Simulation summary

A (110) slab of orthorhombic WMoSi4 in Cmme (thickness t = 5.9 Å) was studied in PBE, where its work function φ equals 4.83 eV.
A (10-10) slab of hexagonal Zr3C2N in P6322 (thickness t = 14.6 Å) was studied in r2SCAN+SOC, where its work function φ equals 3.36 eV.
A nanosheet of trigonal TiS2 in P-3m1 (2-layer-thick film) was studied in LDA, where its work function φ equals 5.97 eV.
Within r²SCAN, a (001)-cut slab of AgCu (~9 Å thick, outermost Ag replaced by Ir) is found to have a work function φ of 5.40 eV.
Within LDA, a (10-10) slab of trigonal MnPdTe2 in P-3m1 (thickness t = 3.6 Å) is found to have a work function φ of 4.88 eV.
Within rev-vdW-DF2, a (010) slab of orthorhombic V2NbTa2C5 in Immm (thickness t = 4.4 Å) is found to have a work function φ of 3.90 eV.
A (11-20) slab of rhombohedral Ta2CS in R-3m (thickness t = 4.9 Å) was studied in PBEsol, where its work function φ equals 3.99 eV.
A nanosheet of monoclinic NbWN2Cl2 in Cm (1L) was studied in LDA (remark: doubtful), where its work function φ equals 4.28 eV.
Within PBEsol, a (10-10) slab of hexagonal Ni6Ge2P in P-62m (thickness t = 21.2 Å) is found to have a work function φ of 4.86 eV.
Within PBE, a (110) film of NiAl (about 8 Å thick, with Si for the outermost Al) is found to have a work function φ of 4.91 eV.
Nb at the Ta position in a sheet of TaWS4 (on 1 of 6 sublattice sites) was studied in r²SCAN, where its work function φ equals 6.00 eV.
The (100) surface of D022 NbPd3 in I4/mmm (5.9 Å film) was studied in r²SCAN, where its work function φ equals 4.55 eV.
A (001) slab of orthorhombic Hf2NbN3 in Cmcm (thickness t = 6.7 Å) was studied in PBEsol, where its work function φ equals 2.46 eV.
A sheet of Hf4Te7S was studied in PBEsol (remark: doubtful), where its work function φ equals 4.74 eV.
A (001) slab of C11b NbSi2 (thickness t = 16.3 Å) was studied in LDA, where its work function φ equals 4.37 eV. Experiment gives NbSi2 (P6222) a work function of 4.19 eV (298 K).
A (110) slab of cubic MnFePdSi in F-43m (thickness t = 4.1 Å) was studied in PW91, where its work function φ equals 4.54 eV.